Calculated properties

| compound | system | method | remark | isotropic ²⁹Si hyperfine coupling a [MHz] | axial ²⁹Si hyperfine coupling b (A∥ = a + 2b) [MHz] |
|---|---|---|---|---|---|
| c-silicon | Ga_{Si}–Te_{Si} pair, charge 0, spin 1/2, about C3v symmetry, nucleus: Si with 4 Si at 2.36 Å, 4.48 Å from the atom with the most spin, mean of 3 alike, the lower in isotropic coupling's size of 2 such | HSE06 hybrid DFT | the cell is far too small for this state; sensitive to the k-mesh; the isotropic part lacks core polarization | -13.2 | -0.14 |